At the HSE06 level, O_i point defect near the interface of a-Al₂O₃ on a-SiO₂ (5.6 Å into the amorphous SiO2 from interface 1, bonded to 1 O + 1 Si at charge +1, bonded to 2 Si at charge -2) (remark: one site in one model; a metastable level; not converged with the cell's size; this method missed its lab check) shows an E(0/-1) − E_V, with E_V of amorphous Al₂O₃ of 3.79 eV, a (0/-1) charge transition level below the CBM of amorphous Al₂O₃ of 1.65 eV, an E(0/-1) − E_V, with E_V of amorphous SiO₂ of 4.31 eV, a (0/-1) charge transition level below the CBM of amorphous SiO₂ of 3.17 eV, an E(-1/-2) − E_V, with E_V of amorphous Al₂O₃ of 3.01 eV and a (-1/-2) charge transition level below the CBM of amorphous Al₂O₃ of 2.43 eV.